Computed values

According to r2SCAN meta-GGA, a Ga atom (bonded to 4 O; 3.57 Å from the defect) at an O vacancy holding one H (charge +1; as H on metal; the missing O was bonded to 2 Ga and 1 Zn; nearest metals Ga at 1.7 Å, Ga at 1.9 Å, Zn at 2.3 Å, Ga at 3.6 Å and In at 3.8 Å) in amorphous InGaZnO4 with a low mass density of 4.75 g cm⁻³ (remark: such values missed their lab check; a learned potential made the glass; the sign means little, as η is near 1) has a NQCC C_Q for Ga-71 of -6.9 MHz and an electric-field-gradient (EFG) asymmetry η of 0.99.
According to r²SCAN+rVV10, the reaction SiHCl3(g) + H* → SiHCl2* + HCl(g) (exchange with a surface group; the two bonds swap partners) at a surface Si atom that is rebonded to a step on hydrogen-terminated Si(001)-2×1 surface with SB steps in the rebonded configuration (4.73 nm² cell) has a R(Si-Si) in the transition-state geometry, new bond of 2.71 Å, a d(Cl–H) at the TS (bond formed) of 1.91 Å, a R(Si-Cl) in the transition-state geometry, bond broken of 2.87 Å, a R(Si-H) in the transition-state geometry, bond broken of 1.74 Å and a lower bound on the TS imaginary frequency of 522 cm⁻¹.
According to transition-state theory on rev-vdW-DF2 on r²SCAN+rVV10 geometries, one H2O molecule in F-doped silicon oxide (SiOF) with 7 at.% F (amorphous Si36F8O68 model) (remark: not checked against measurements; the glass is a bond-switching model; may hold only below about 10^4 Pa; uncertain by an order of magnitude or more; a real film may be far more permeable; in some cells one of the path's saddles is unconfirmed, so the barrier may be too low) has a log10 of the permeation coefficient in mol/(m·s·Pa) (low-pressure limit, 25 °C, median of 5 cells) of -17.1.
At the scalar-relativistic LDA level, a free pair of neutral zirconium and platinum atoms (lowest electronic state found, head-on collision, by centre-of-mass energy) (remark: not checked against measurements) shows a minimum approach distance at an energy of 300 eV of 0.951 Å, a minimum approach distance at an energy of 1000 eV of 0.719 Å and a minimum approach distance at an energy of 3000 eV of 0.526 Å.